Computed values

With HSE06 ΔSCF on r²SCAN+rVV10 geometries, we obtain for a surface Hf atom (bonded to 5 F and 2 O, and to Cl of the adsorbate; 1.0 Å below the adsorbate-free surface's top heavy atom) beside intact adsorbed TaCl5 on fluorinated monoclinic HfO2(-111) surface (18.3 F/nm²) (coverage 0.76 per nm²) (remark: its lab check passed, but had no case like this; the surface is metastable, as it has a lower form; partly dissociated, with a bond stretched by over 18%; a bond of the surface opens; less sure, as electrons probably drifted into a level that the hole pulls down; less sure for a transition metal in a compound) a core-level Hf 4f7/2 binding-energy shift (relative to the substrate's own line) of 2.01 eV.
With LC-ωPBE-D3(BJ)/SMD//B3LYP-D4, we obtain for the aqueous oxidation of the Ge-Ge bond of GeH3-GeH3 (a cluster model of germanium) by H2O2 with NH3 (3 further explicit waters, etchant at 1 mol/L, its parts already together, one-step oxidation) (remark: this method missed its lab check; the change with temperature is unreliable; ωB97M-V's barriers for Ge and SiGe are far above those from measured etch rates) a log10 of the Eyring rate per bond in s⁻¹ (80 °C, 1 mol/L of preassociated etchant) of -14.0.